First-principles data

Crystal	Symmetry	Method	Volume [Å³ per atom]
Fe₆ZnAl	#38	DFT-r2SCAN	12.2